rSCAN gives the aluminum iron oxide AlFeO₃ [R-3c, No. 167] (remark: doubtful: it includes the strain energy of another functional's geometry) a formation enthalpy of -2.22 eV/atom. r²SCAN+D4 gives La3Hg3Sb4 [I-43d] a formation enthalpy of -0.72 eV/atom. MACE-MPA-0 (machine-learned potential) gives Co₂₁B₆Sn₂ [Fm-3m, No. 225] a formation enthalpy of -0.17 eV/atom. PET-OMat-S (machine-learned potential) gives Hg₂Mg₂SeTe₃ [P3m1, No. 156] a formation enthalpy of -0.52 eV/atom.